Simulation summary

Formula	Symmetry	Method	Lowest optical phonon at the zone centre (negative if imaginary) [cm⁻¹]
CaFAt	P4/nmm	rVV10	41.49
InGaSb2	Pmc2_1	PET-MAD-S 1.6 (machine-learned potential)	37.72